| Compound | Space group | Case | Functional | Calculated energy band gap [eV] |
|---|---|---|---|---|
| TiSn2NbSe3S5 | Pm | - | r2SCAN+D3(BJ) | 0.00 |
| La3HgO | Pm-3m | - | HSE06 | 0.00 |
| Sr2OTe | P4/nmm | at a pressure of 2 GPa | GW (G0W0@PBEsol) | 3.06 |
| ordered Sc0.5In0.5N | P3m1 | uniaxial strain ε = -3.6% along [0001] | r2SCAN+rVV10 | 1.11 |